When Mg3RuIr2Sn3 (P-62m) is calculated with r2SCAN, the Ru 4d partial density of states at the Fermi level per eV per Ru atom is 0.70, the Ir 5d partial density of states at the Fermi level per eV per Ir atom is 0.53, the Sn 5s partial density of states at the Fermi level per eV per Sn atom is 0.069 and the Sn 5p partial density of states at the Fermi level per eV per Sn atom is 0.48. We ran r2SCAN on Al3Co4Ge (#47) and found that its Co 3d partial density of states at the Fermi level per eV per Co atom is 0.32, its Al 3p partial density of states at the Fermi level per eV per Al atom is 0.12, its Ge 4s partial density of states at the Fermi level per eV per Ge atom is 0.028 and its Ge 4p partial density of states at the Fermi level per eV per Ge atom is 0.14. We ran r2SCAN on TaAmO2N (#40) and found that its Am 6d partial density of states at the Fermi level per eV per Am atom is 0.015, its Am 5f partial density of states at the Fermi level per eV per Am atom is 0.48, its Ta 5d partial density of states at the Fermi level per eV per Ta atom is 0.043, its O 2p partial density of states at the Fermi level per eV per O atom is 0.010 and its N 2p partial density of states at the Fermi level per eV per N atom is 0.016. We ran r2SCAN on Mg2NiPd (P4/mmm) and found that its Ni 3d partial density of states at the Fermi level per eV per Ni atom is 0.34 and its Pd 4d partial density of states at the Fermi level per eV per Pd atom is 0.18. We ran r2SCAN on PtRh2Sb (#123) and found that its Rh 4d partial density of states at the Fermi level per eV per Rh atom is 0.98, its Pt 5d partial density of states at the Fermi level per eV per Pt atom is 0.61, its Sb 5s partial density of states at the Fermi level per eV per Sb atom is 0.002 and its Sb 5p partial density of states at the Fermi level per eV per Sb atom is 0.025. When SrIrPdGaSn (P4/nmm) is calculated with r2SCAN, the Sr 4d partial density of states at the Fermi level per eV per Sr atom is 0.40, the Ir 5d partial density of states at the Fermi level per eV per Ir atom is 0.56, the Pd 4d partial density of states at the Fermi level per eV per Pd atom is 0.33, the Ga 4s partial density of states at the Fermi level per eV per Ga atom is 0.058, the Ga 4p partial density of states at the Fermi level per eV per Ga atom is 0.39 and the Sn 5s partial density of states at the Fermi level per eV per Sn atom is 0.088. When RuFeLa2Si2 (#115) is calculated with r2SCAN, the La 5d partial density of states at the Fermi level per eV per La atom is 0.89, the La 4f partial density of states at the Fermi level per eV per La atom is 0.073, the Fe 3d partial density of states at the Fermi level per eV per Fe atom is 0.91, the Ru 4d partial density of states at the Fermi level per eV per Ru atom is 0.41 and the Si 3p partial density of states at the Fermi level per eV per Si atom is 0.21. When Y8SiSe3S4 (R-3m) is calculated with r2SCAN, the Y 4d partial density of states at the Fermi level per eV per Y atom is 0.64, the Si 3p partial density of states at the Fermi level per eV per Si atom is 0.12, the Se 4p partial density of states at the Fermi level per eV per Se atom is 0.080 and the S 3p partial density of states at the Fermi level per eV per S atom is 0.059.